Computed values

formula, case, functional, remark, result
(0001)-oriented 4H-SiC whose topmost Si atoms each carry one OH, "etch step (*C)3Si(OH) + HF(g) + H2O(g) → (*C)3SiF + H2O(g) + H2O(g) (HF replacing OH, with H2O as the proton's relay), 0.98 nm² slab model", RPBE//r2SCAN+rVV10, r2SCAN+rVV10 missed its lab check on barriers; on the hexagonally stacked one of this polytype's two terraces, activation barrier (from the adsorbed state) 2.26 eV; transition-state energy (relative to the separated reactants) 1.88 eV; reverse barrier (from the adsorbed products) 2.53 eV
(111) surface of silicon with one F atop every top-layer Si atom, "etch step (*Si)3SiF + CF2(g) → (*Si)2SiF-CF2-*Si (CF2 inserting into the Si-Si back bond), A = 1.15 nm² per surface cell", HSE06-D3(BJ)//r2SCAN+rVV10, r2SCAN+rVV10 missed its lab check on barriers, activation barrier (from the adsorbed state) 0.27 eV; transition-state energy (relative to the separated reactants) 0.16 eV; reverse barrier 1.11 eV; overall barrier (largest rise from any state to a later one) 0.27 eV